Compound; Symmetry; Case; Theory; Remark; Result
monoclinic AlBGaN3; P21; Si-for-B substitution, 1 out of 6; HSE06; -; "theoretical largest energy gap near the Fermi level 4.528 eV; theoretical HOMO-LUMO energy gap ΔE_HL 0.000 eV"
monoclinic Au4HfHg; C2/m; -; vdW-DF-cx; doubtful: it includes the strain energy of another functional's geometry; ΔH_f -0.30 eV per atom
RhCu2; P-3m1; Co substituting for Rh, 1 in 9; vdW-DF; -; "mean density of states in a window of roughly ±0.4 eV centred on E_F 0.752 states/eV per atom; spin polarization near the Fermi level -13.37 %; cell spin magnetic moment 2.536 Bohr magnetons; largest atomic spin magnetic moment 1.563 Bohr magnetons"
tetragonal germanium dioxide; -; vanadium-for-Ge substitution, 1 out of 8; r2SCAN; -; "unit-cell edge length a 4.413 Å; cell length c 2.887 Å; average of the 6 shortest interatomic distances from the doping site 1.914 Å; change in average atomic volume 0.684 %"
tolovkite (IrSSb); -; -; PBEsol; -; effective mass of electrons 0.64 m0
Ca2MnSbO6; P21/m; Cd substituting for Mn, 1 in 4; HSE06; "not the ground state; doubtful: the cell isn't fully relaxed"; substitution energy 3.81 eV
AgBSe2; -; 2D sheet; HSE06; -; E_vac − E_CBM 3.71 eV
tetragonal NiRuSi2Sr; I-4m2; Pd-for-Ni substitution, 1 out of 5; r2SCAN; -; mean density of states in a window of roughly ±0.4 eV centred on E_F 0.396 states/eV per atom